Simulation summary

Ta6YC3S6 in C2/m
functional: r²SCAN
permittivity at 633 nm (ε1): 5.5
permittivity at 633 nm (ε2): 6.6

GaPt3Ti in C2/c
functional: r²SCAN
mean Bader basin volume (Ti): 8.9 Å³
mean Bader basin volume (Pt): 18.3 Å³
mean Bader basin volume (Ga): 11.3 Å³

Pu2BiRb3O9 in C2
functional: r2SCAN+U
sizes of spin moments (with spin-orbit coupling, Pu): 1.73 μB

CrK4S4 in P4_2/nmc
functional: r2SCAN+rVV10
magnetisation: 0.092 T